{"formula": "La₃CuSiS₇", "sg": "P6₃", "xc": "HSE06 hybrid DFT", "calculated band-gap energy [eV]": 2.7}
{"formula": "Hg₂GeS₄", "sg": "I-4", "xc": "HSE06 hybrid DFT", "calculated band-gap energy [eV]": 2.0}